Calculated properties

* reaction Ru(chd)* → Ru(cyclo[CH2CHCHCHCHCH])* + H* on Ru(10-11), chd: 1,3-cyclohexadiene: RPBE//rev-vdW-DF2 (remark: the barrier may be too low, as DFT didn't follow the whole path) transition-state energy relative to the adsorbed reactant 0.26 eV
* CCHC(C)O(ads) → CCC(C)O(ads) + H(ads) on the Mo(321) surface: optB88-vdW//rev-vdW-DF2 (remark: the same calculation in rev-vdW-DF2 missed its lab check) transition-state energy relative to the adsorbed reactant 0.93 eV